Simulation summary

r²SCAN predicts that Mg₂CdHgSeTe₃ (space group Pm) has an energy of formation of -0.76 eV/atom.
PET-OMAD-S (machine-learned potential) predicts that HfNbTa₆C₄ (space group Cm) has an energy of formation of -0.65 eV/atom.
MACE-MPA-0 (machine-learned potential) predicts that Ta4WC5 (space group C2/m) has an energy of formation of -0.49 eV/atom.
MS1 predicts that PtAuAl₂ (space group P2₁/c) (remark: doubtful: it includes the strain energy of another functional's geometry) has an energy of formation of -0.81 eV/atom.